Calculated properties

Within ωB97M-V//r2SCAN+rVV10, the reaction O-H* + HfCp(NMe2)3 → O-Hf(C5H5)(NMe2)2* + HNMe2 (HfCp(NMe2)3 = (cyclopentadienyl)tris(dimethylamido)hafnium) on β-Si₃N₄(0001) with 6.0 OH/nm² and 6.0 NH/nm² (cell footprint 1.50 nm²) (remark: not checked against measurements; the gaseous product is hardly bound there; the slab has a lower form) is found to have a reaction energy before product desorption, relative to the separated reactants of -1.70 eV.
Within r2SCAN+rVV10, the reaction [C4H9S]* + AlCl3 → Cl* + [C4H9S]AlCl2* at a full inhibitor layer of butanethiol (bound by BuSH → C4H9S* + ½ H2; 5.7 per nm²), less one molecule per cell, on clean Ru(0001) (cell footprint 1.57 nm²) (remark: not checked against measurements; the separated products may be too high) is found to have a ΔE_rxn (separated reactants → separated products) of 0.86 eV.
Within rev-vdW-DF2, the reaction Sc(Me-amd)* → Sc* + Me-amd* on Al/Sc-terminated Al3Sc(111) (Me-amd: N,N'-dimethylacetamidinate) (remark: this method puts whole depositions too far uphill) is found to have a ΔE of reaction with adsorbates at infinite separation of 0.98 eV.
Within r2SCAN+rVV10//rev-vdW-DF2, the reaction C6H6* → cyclo[CCHCHCHCHCH]* + H* on Si-terminated C49-TiSi2(021) (axes a < c < b) (remark: not checked against measurements) is found to have a ΔE of reaction with adsorbates at infinite separation of -0.51 eV.